First-principles data

compound & system & functional & remark & Fermi contact term a for ¹⁰⁷Ag [MHz] & ¹⁰⁷Ag dipolar hyperfine coupling T (A$_{∥}$ = a$_{iso}$ + 2T) [MHz] \\
\hline
ZnO & vacancy–silver defect pair (V$_{Zn}$–Ag$_{Zn}$), charge +1, spin 1, about C1 symmetry, nucleus: Ag with 4 O at 1.89 to 2.25 Å, part of the defect, 4.67 Å from the atom with the most spin & r2SCAN on HSE06 geometries & transition-metal guests' couplings missed their lab check; the ground state is unsure & 1.61 & 0.56 \\